Computed values

Calculations on Sr2Ta2O7 (Cmcm) (at 20 GPa) with DFT (PBEsol) (remark: without LO-TO splitting) yield an ω_max(Γ) of 977 cm^-1.